Calculated properties

Within BEEF-vdW on rev-vdW-DF2 geometries, an ordered monolayer of the phosphonic acid C4H11O3P (R-PO(OH)2 → RPO3* + H2, R = butyl) on clean Cu(111) (coverage 3.64 molecules nm⁻², 1 per surface cell) (remark: not checked against measurements) is found to have a reaction energy per molecule relative to the uncoated surface and gas-phase molecules (negative = favorable) of -0.04 eV and a substrate workfunction (WF) before SAM deposition of 4.99 eV.